Calculated properties

1. near-interface In_Al in an a-Al2O3/a-InGaZn4O7 stack, site in the amorphous Al2O3 film, 5.1 Å off interface 2, CN = 5 (O): r²SCAN (remark: one site in one model; shallow levels aren't counted) only stable charge state within the gap of amorphous InGaZn4O7 0.00 e